{"compound": "intermetallic Ag2CuSn9", "space_group": "C2/m", "method": "PBEsol", "density [g/cc]": 7.727, "average nearest-neighbor distance ⟨d_NN⟩ [Å]": 2.784, "unit-cell edge length a [Å]": 17.22, "lattice parameter b [Å]": 7.306, "c [Å]": 4.605, "∠(a, c) of the conventional cell [°]": 91.54}
{"compound": "Pt2CuAl", "space_group": "Pmmm", "method": "HSE06", "average DOS within approximately ±0.2 eV of the Fermi level [states/eV per atom]": 0.174, "mean Fermi velocity ⟨v_F⟩ [10⁵ m/s]": 11.16, "Hill shear modulus [GPa]": 79.79, "Hill Young's modulus E_H [GPa]": 212.1, "ΔE relative to P4/mmm [meV atom⁻¹]": 8.90, "Poisson's ratio from the Hill-averaged bulk and shear moduli": 0.329}
{"compound": "intermetallic HfIr5Al4", "space_group": "P4/mmm", "system": "+1.5% uniaxial strain along [001]", "method": "PBEsol", "theoretical E_gap [eV]": 0.0}
{"compound": "intermetallic Ag2PdSn", "space_group": "P3m1", "method": "r2SCAN", "volume per atom [Å³ per atom]": 19}